Calculated properties

Calculations on an O atom (in Cl3H2HfO3Zr; bonded to H and Hf; accepting an H bond from O) of the adsorbed product of the step Hf-O-H* + ZrCl4 → Hf-O-ZrCl3* + HCl (earlier: HfCl4 binds at O-H and loses Cl as HCl, then H2O replaces the grafted group's Cl with OH, releasing HCl (three times)) on α-cristobalite SiO$_2$(101) surface with 4.9 single silanol groups per nm² (at a coverage of 0.61/nm²) with r2SCAN+rVV10 (remark: the product may have lower forms) yield a bond length O-H of 0.96 Å, a bond length O-Hf of 1.96 Å, a hydrogen-bond length from H to its acceptor (accepted from O) of 1.88 Å and a height above the adsorbate-free surface's top heavy atom of 1.6 Å.